First-principles data

When the Tb-Pt-Ga compound Tb4PtGa12 (Im-3m) is calculated with r2SCAN, the permittivity at 633 nm (ε1) is -4.1 and the permittivity at 633 nm (ε2) is 26. We ran r2SCAN on the Fe-Pd-Au compound FePd3Au2 (Cmmm) and found that its electrons per atom (filled shells, Fe 3d) is 6.3, its band centre from the Fermi level (filled shells, Fe 3d) is -4.04 eV, its electrons per atom (filled shells, Pd 4d) is 9.4, its band centre from the Fermi level (filled shells, Pd 4d) is -2.75 eV, its electrons per atom (filled shells, Au 5d) is 9.7 and its band centre from the Fermi level (filled shells, Au 5d) is -4.18 eV. We ran r2SCAN+rVV10 on CsPdScCl6 (cesium palladium scandium chloride) (P312) and found that its net moment is 0.22 μB per atom. We ran r2SCAN+rVV10 on La3MgN (Pmmm) and found that its colour CIELAB (L*) is 79, its colour CIELAB (a*) is 0.00, its colour CIELAB (b*) is 9 and its colour CIELAB (C*) is 9.